crystal, symmetry, system, method, remark, surface energy γ [J/m2]
orthorhombic Nb6Mo5Cu, #71, "(001) face, slab thickness = 6.7 Å", r²SCAN, -, 2.87
tetragonal Rb2CdF2Cl2, #139, "(100) face, slab thickness = 6.9 Å", PET-MAD-S 1.6 (machine-learned potential), -, 0.36
tetragonal CaZn2GaSi, #119, "(100) face, slab thickness = 4.0 Å", mBEEF, doubtful: it includes the strain energy of another functional's geometry, 0.81
hexagonal BaMg3, #194, "(10-11) face, slab thickness = 8.2 Å", LDA, doubtful: it includes the strain energy of another functional's geometry, 0.48